Simulation summary

Task: estimate the PBE+D4 result for a (100) slab of γ-P3N5 (Imm2) (6.5 Å film).
Answer: work function 6.6 eV

Task: estimate the DFT (PBE) result for the (001) surface of CoCu2 (I4/mmm) (5.6 Å film).
Answer: density of states within about 0.2 eV of the Fermi energy 0.877 states/eV per atom, spin polarization P close to the Fermi level -59.25 % and highest spin magnetic moment among all atomic sites 1.678 μ_B

Q: What does DFT (r2SCAN) give for a Hf_Y center (site 1 of 2) in ordered YTa0.5Nb0.5O4 (C2) (1 in 4)?
A: The cell spin magnetic moment is 1 μ_B and the highest spin magnetic moment among all atomic sites is 0.795 μ_B.

Task: estimate the MACE-MPA-0 (machine-learned potential) result for a Sn_In center (site 4 of 5) in In5GaP3As3 (P3m1) (1 in 20).
Answer: ΔE_sub 0.8 eV

Q: What does DFT (PBEsol) give for a (11-20) slab of Si5CGe4 (R3m) (3.8 Å film)?
A: The electron affinity (EA) is 4.5 eV.

Q: What does PET-OMat-S (machine-learned potential) give for ordered NiGe0.5Si0.5 (Pmn21)?
A: The lowest optical-branch frequency at the BZ center (negative for an imaginary mode) is 122.2 cm-1.

Q: What does DFT (PBE) give for LaZnO2 (P4/mmm) (remark: doubtful: the cell and its end members may not have kept one structure)?
A: The ΔH_mix relative to ZnO (F-43m) and LaO (F-43m) is -211.6 meV per atom.

Task: estimate the PW91 result for a (11-20) slab of CuPt-ordered In0.5Ga0.5As (R3m) (6.2 Å film).
Answer: ionization energy 5.0 eV

Task: estimate the DFT (PBEsol) result for a Ca_La center in rock-salt LaSb (Fm-3m) (1 in 16).
Answer: ΔE_sub 1.1 eV

Task: estimate the DFT (r2SCAN) result for a neutral O interstitial in K2MoO4 (Fd-3m) (28-atom cell).
Answer: maximum atomic displacement in the host lattice 0.740 Å

Q: What does hybrid DFT (HSE06) give for an isolated sheet of ordered Mo0.5W0.5Se0.5Te1.5 (remark: doubtful: it includes the strain energy of another functional's geometry)?
A: The mixing enthalpy ΔH_mix with respect to W2SeTe3 and Mo2SeTe3 in the same 2D structure is 2.472 meV per atom.

Q: What does DFT (LDA) give for B2 MgY (Pm-3m)?
A: The density of states within about 0.2 eV of the Fermi energy is 1.244 states/eV per atom and the mean carrier speed at the Fermi energy is 3.074 10⁵ m/s.

Q: What does PBE+D3 give for a V_Cl⁰ center (6-fold site) in Li6MgCl8 Suzuki phase (30-atom cell)?
A: The cell spin magnetic moment is 1.001 μ_B and the highest spin magnetic moment among all atomic sites is 0.018 μ_B.

Task: estimate the PBE+D3(BJ) result for a sheet of ScNbPS2 (R3m) (1 layer).
Answer: cleavage energy 0.6 J/m2

Q: What does HSE06@PBE give for a (11-20) slab of hexagonal CdS (6.2 Å film)?
A: The calculated VBM–CBM gap is 3.0 eV.
Experiment gives bulk CdS (hexagonal, P63mc) a band gap of 2.42 eV.

Q: What does DFT (LDA) give for a (10-10) slab of ZrNiAl (P-62m) (17.9 Å film)?
A: The work function is 3.5 eV.